Computed values

r2SCAN predicts that monoclinic GdMoO4F in P21/c, #14 has a formation energy of -3.0 eV per atom. r2SCAN predicts that monoclinic lanthanum bismuth telluride LaBi3Te6 in C2/m, #12 (elements: metals) has an energy of the cheapest swap of two unlike atoms of -0.09 eV.